Calculated properties

compound	system	functional	remark	result
bare Mo(110)	surface Mo atom (bonded to 10 Mo, and to 3 C of the adsorbate; 0.1 Å above the adsorbate-free surface's top heavy atom) beside reacted hexafluorobutadiene (split into C4F4 (on Mo) and 2 × F (on Mo)), coverage 0.89 per nm²	r²SCAN on r²SCAN+rVV10 geometries	other products may be lower	Bader atomic charge q(Mo) in the electronic ground state 0.35 e; Bader charge on Mo in the core-hole state, including the charge of the hole -0.11 e
bare Si(100), with buckled dimers (p(2×2))	Mo atom (in ClMoO2; bonded to 2 O and Cl, and to Si of the surface) of the adsorbed product of the step MoO2Cl2 → MoO2Cl* + Cl*, coverage 0.85 per nm²	r²SCAN on r²SCAN+rVV10 geometries	the product may have lower forms	Bader atomic charge q(Mo) in the electronic ground state 1.79 e; Mo atomic spin moment (ground state) -0.75 Bohr magnetons